Calculated properties

| Crystal | Space group | lab value | Method | Calculated VBM–CBM gap [eV] |
|---|---|---|---|---|
| Lu2Mo3O12 | Pbcn | - | hybrid DFT (HSE06) | 5.49 |
| Ca3ZnTe4 (calcium zinc telluride) | P-43m | - | DD-r2SCANH with spin-orbit coupling | 3.09 |
| ZnInAsSe | Pmn21 | - | hybrid DFT (HSE06) | 1.00 |
| scandium monotelluride (ScTe) | Fm-3m | - | DFT (r2SCAN) | 0.00 |
| Zn4TlP3 (zinc thallium phosphide) | R-3m | - | hybrid DFT (HSE06) | 0.00 |
| scandium orthoaluminate (ScAlO3) | P63cm | - | r2SCANh | 6.16 |
| chalcopyrite MgSnAs2 | - | - | G0W0 with spin-orbit coupling | 1.37 |
| intermetallic RuGa2 | Fddd | optical gap 0.85 eV (300 K, direct) | DD-r2SCANH with spin-orbit coupling | 0.43 |
| InSCl | Pmmn | - | r2SCAN+rVV10 | 2.12 |
| ordered Zr0.75Ti0.25N | Cmmm | - | DFT (r2SCAN) | 0.00 |
| SrRhBe | P4/nmm | - | vdW-DF3-opt2 | 0.00 |
| lanthanum orthoantimonate (LaSbO4) | Pbcn | - | hybrid DFT (HSE06) | 5.01 |